{"compound": "cotunnite (lead chloride)", "space_group": "Pnma, #62", "method": "r2SCAN", "hole conductivity effective mass (directional harmonic mean) [m_e]": 1.936}
{"compound": "CuKO", "space_group": "I4/mmm, #139", "system": "cell parameters taken from RbCuO", "method": "PBEsol+U", "remark": "doubtful", "hole conductivity effective mass (directional harmonic mean) [m_e]": 3.749}
{"compound": "GaAl2B3N6", "space_group": "P-6m2", "method": "rVV10", "hole conductivity effective mass (directional harmonic mean) [m_e]": 0.535}
{"compound": "Cl6MnSi", "space_group": "R3, #146", "method": "LDA", "remark": "doubtful", "hole conductivity effective mass (directional harmonic mean) [m_e]": 4.211}
{"compound": "Ge3Si3N8", "space_group": "Cc", "system": "+2.4% biaxial strain in the (001) plane", "method": "LDA", "remark": "doubtful", "hole conductivity effective mass (directional harmonic mean) [m_e]": 1.286}
{"compound": "BiBr6Cs2Li", "space_group": "Fm-3m, #225", "system": "uniaxial strain ε = -1% along [111]", "method": "PBE+D3", "remark": "doubtful", "hole conductivity effective mass (directional harmonic mean) [m_e]": 1.160}
{"compound": "ordered Na0.5Li0.5NbO3", "space_group": "R3, #146", "system": "(0001) biaxial strain, ε = +1%", "method": "PBE", "remark": "doubtful", "hole conductivity effective mass (directional harmonic mean) [m_e]": 3.008}
{"compound": "Cs2SnI6 (cesium tin(IV) iodide)", "space_group": "Fm-3m, #225", "method": "TPSS", "remark": "doubtful", "hole conductivity effective mass (directional harmonic mean) [m_e]": 1.017}
{"compound": "Sn3SiO8", "space_group": "Immm", "system": "+2.25% biaxial strain in the (001) plane", "method": "revPBE", "hole conductivity effective mass (directional harmonic mean) [m_e]": 1.518}
{"compound": "CdZn4Se5", "space_group": "I-4m2", "system": "-1% biaxial strain in the (100) plane", "method": "PBE+D3", "hole conductivity effective mass (directional harmonic mean) [m_e]": 0.221, "elastic strain energy [meV per atom]": 1.635, "direction-averaged in-plane stress σ_ip (positive for tension) [GPa]": -1.130}
{"compound": "Cd3MgO6Zn2", "space_group": "Cm, #8", "method": "PBE+D3(BJ)", "hole conductivity effective mass (directional harmonic mean) [m_e]": 0.301}
{"compound": "CuI (copper(I) iodide)", "space_group": "P3m1, #156", "system": "(0001) biaxial strain, ε = +2%", "method": "PBE+D3", "hole conductivity effective mass (directional harmonic mean) [m_e]": 0.715, "lab value": "unstrained CuI (γ, F-43m): hole mass = 1.4 m_e"}
{"compound": "Sn3N4 (tin nitride)", "space_group": "I-43d, #220", "method": "r2SCAN", "remark": "doubtful", "hole conductivity effective mass (directional harmonic mean) [m_e]": 1.276}
{"compound": "Al2AsSb", "space_group": "R3m", "method": "PBE", "hole conductivity effective mass (directional harmonic mean) [m_e]": 0.178}
{"compound": "AlGa2P3", "space_group": "I-4m2", "system": "+3% biaxial strain in the (001) plane, other dimensions held", "method": "mBJ", "hole conductivity effective mass (directional harmonic mean) [m_e]": 0.345}
{"compound": "ZrSiO4 (zirconium silicate)", "space_group": "P21/c, #14", "method": "PBEsol", "remark": "doubtful", "hole conductivity effective mass (directional harmonic mean) [m_e]": 2.239}